First-principles data

According to r²SCAN, Si on the C site adjacent to a H interstitial in 4H-carborundum (charge-state-specific ground-state geometry) (remark: not checked against measurements) has a relaxation volume at charge -1, Fermi level at the top of the valence band of 18.5 Å³, a ΔV<sub>rel</sub> (q = -1, E<sub>F</sub> = E<sub>C</sub>) of 18.1 Å³, a slope of defect formation energy vs. (001) biaxial tensile strain, charge state -1, Fermi level at VBM of -419 meV/%, a strain derivative of the defect formation energy for uniaxial stress along [100] (tensile strain positive), charge state -1, E<sub>F</sub> at the VBM, minimum over defect orientations of -171 meV/% and a max ∂E<sub>form</sub>/∂ε for [100] uniaxial stress, tension positive, maximum taken over orientations, charge state q = -1, ε<sub>F</sub> = VBM of -166 meV/%.

At the rev-vdW-DF2 level, AlH(CH<sub>3</sub>) adsorbed on Al-terminated RuAl(100) precovered with 13.0 F per nm² (periodic surface cell of 1.07 square nanometres) (remark: this method missed its lab check on clean surfaces; a bond is so stretched that an adsorbate may be little more than its pieces; the layer rearranges into a higher form than its reference, and a lower one may exist) shows a formation energy referenced to solid aluminum and CH<sub>4</sub> gas of -2.81 eV.

At the r²SCAN+rVV10 level, the band of the Si-N stretch of N bonded to three Ga and Si (mixed with the symmetric Ga-N stretch of N bonded to three Ga and Si; one mode per cell) at the reacting site after the step SiMe3(NMe2) → SiMe3* + NMe2* on bare GaN(10-10) (slab model with a cell area of 1.0 nm²) (remark: the product may have lower forms) shows a harmonic frequency of 766 cm-1.

According to RPBE, Nb diffusion along the (10-11)[1-210] symmetric tilt grain boundary in hcp Ru (remark: the same calculation in r2SCAN missed its lab check) has a segregation energy referenced to the solute's lowest-energy site in bulk Ru (negative values favor segregation) of -0.37 eV.

At the r²SCAN level, an O atom (of a hydroxyl; neighbours Ga at 1.87 Å (which has 4 O), Ga at 1.89 Å (5 O); H at 1.016 Å; 1.02 Å from the defect) at interstitial H (charge +1; as a hydroxyl; nearest metals Ga at 2.3 Å, Ga at 2.6 Å, In at 2.7 Å, Ga at 2.8 Å and In at 3.0 Å) in amorphous In-Ga-Zn oxide (In:Ga:Zn = 1:2:1) (remark: not checked against measurements; a learned potential made the glass; without the cell's charged background, about 0.2 eV higher per unit of positive charge; with the core hole its sign may differ) shows an initial-state ΔBE(O 1s) vs. the O mean in the defect-free film of 0.52 eV and an initial-state ΔBE(O 1s) vs. the same atom without the defect of 1.22 eV.

At the DD-r²SCAN level, Cr on Al's site in rhombohedral LaAlO3 (space group R-3c) (net spin 2 μB at charge +1 and 3 μB at charge 0) (remark: the carrier changes its orbital on the way; such barriers missed their lab check, and real ones can be far lower) shows a Marcus barrier for hole capture in charge state 0 of 0.08 eV.

At the r²SCAN ΔSCF on r²SCAN+rVV10 geometries level, a surface Hf atom (bonded to 3 O and 2 F, and to F of the adsorbate; 1.2 Å below the adsorbate-free surface's top heavy atom) beside reacted NF3 (split into NO (with O from the slab, with no bond to the surface) and 3 × F (on Hf)) on HfO<sub>2</sub>(001) (monoclinic, fluorinated, bridging F: 7.6 nm⁻²) (adsorption density 0.95 nm⁻²) (remark: its lab check passed, but had no case like this; one of several forms of this termination; the surface is metastable, as it has a lower form; its calibration, in a metal, may not carry over; other products may be lower; less sure for a transition metal in a compound) shows a Hf 4f7/2 core ionization energy (relative to the vacuum level of the surface with no adsorbate, calibrated using one experimental peak) of 23.57 eV.

At the HSE06 on r²SCAN geometries level, a hydroxyl's H at interstitial H (charge +1) in amorphous Ga-Zn oxide (Ga:Zn = 1:1) (remark: such values missed their lab check, which had only other elements; a learned potential made the glass; some sites include a lasting rearrangement of the glass) shows an arithmetic mean of the ²H C_Q magnitudes at the 9 sites where the O carrying the H is bound to 1 Ga and 2 Zn of 0.214 MHz and a mean absolute value of C_Q(H-2) over the 5 sites where its O neighbour is bonded to 3 Zn of 0.271 MHz.

At the PBEsol on r²SCAN geometries level, the recoil ejection of O from the surface of rearranged form of fluorinated β-Ga2O3(010), with terminal F and bridging F (recoil of an O lying 1.75 Å below the topmost atom (3 O-Ga bonds to the surface) at 25° to the outward normal, random open azimuth, 1.37 nm² supercell at 0 K) (remark: not checked against measurements) shows an unrelaxed removal energy of neutral O (all atoms fixed) of 8.09 eV.

At the RPBE//r²SCAN+rVV10 level, diamond(100)-(2×1), with one H on each dimer atom, after replacing 4.0 H per nm² by F (in-plane supercell area: 1.01 nm2) (remark: r2SCAN+rVV10 missed its lab check on level shifts) shows a vacuum level offset between the modified and unmodified surfaces (modified minus unmodified), referenced to the bulk-like region of the slab of 1.16 eV.

According to optB86b-vdW on r²SCAN geometries, Zn migration by the vacancy mechanism in WC (space group P-6m2) (on C's site, paired with a vacancy of C) (remark: not checked against measurements) has an impurity–vacancy binding energy (positive if attractive) of 0.45 eV.

According to rev-vdW-DF2//r²SCAN+rVV10, the reaction Zn(C2H5)2(g) → ZnC2H5* + C2H5* (dissociative adsorption; ZnC2H5 goes to the As atom and C2H5 to the Ga atom) at two bonded surface atoms (bare Ga and bare As) on clean GaAs (111)A substrate with the (2×2) surface structure (1.66 nm² simulation cell) (remark: not checked against measurements) has a reactant adsorption energy (negative if bound) of -0.49 eV and an E(product) − E(separated reactants) of -1.46 eV.

According to rev-vdW-DF2//r²SCAN+rVV10, W(NtBu)2(NMe2)2 adsorbed on hydroxylated rutile SnO2(110), with 4.7 terminal OH and 4.7 bridging OH per nm² (non-dissociative adsorption, θ = 0.58 nm⁻²) (remark: not checked against measurements; the gap nearly closes, so it's sensitive to the cell and method; depends on the slab's thickness; at best metastable, as a reacted form is lower in r2SCAN+rVV10) has an adsorption energy (negative if bound) of -0.83 eV.

According to r²SCAN, Hf solute at the fcc Rh Σ5 (001) twist grain boundary (replacing Rh at the most compressed boundary site, coverage of one solute atom per 0.72 nm²) (remark: this method missed its lab check) has a ΔE<sub>seg</sub> (bulk Rh substitutional reference, negative = exothermic segregation) of 0.11 eV.

According to RPBE on r²SCAN geometries, the recoil ejection of F from the surface of rearranged form of fluorinated rutile TiO2(110), with terminal F and bridging F (F recoil perpendicular to and away from the surface, outermost site, 1 F–Ti surface bond, cell area 1.15 nm², 0 K) (remark: not checked against measurements) has an unrelaxed removal energy of neutral F (all atoms fixed) of 5.52 eV.

At the r²SCAN+rVV10 level, the band of the rock of CH3 bonded to Si (mixed with the antisymmetric Si-C stretch of CH3 bonded to Si; the 2nd highest in wavenumber of 3 such; 2 modes per cell) at the reacting site before the step O-SiMe3* + ZrCl4 → O-ZrCl3* + SiMe3Cl (earlier: SiMe3(NMe2) binds at O-H and loses NMe2 as HNMe2) on α-cristobalite SiO<sub>2</sub>(101) surface with 4.9 single silanol groups per nm² (slab model with a cell area of 1.6 nm²) (remark: such values missed their lab check in r2SCAN+rVV10) shows a ν̃_harm of the band's lowest-wavenumber component of 758 cm-1 and a highest harmonic normal-mode frequency within the band of 768 cm-1.